We ran LAK on r2SCAN geometries on an O atom (bonded to 1 In and 3 Zn at 1.90 to 2.20 Å) in InGaZnO4 in a low-density amorphous state at 5.53 g/cm³ (defect-free, quenched sample 5) (remark: such values missed their lab check; a learned potential made the glass) and found that its nuclear quadrupole coupling constant C_Q of ¹⁷O is 2.60 MHz.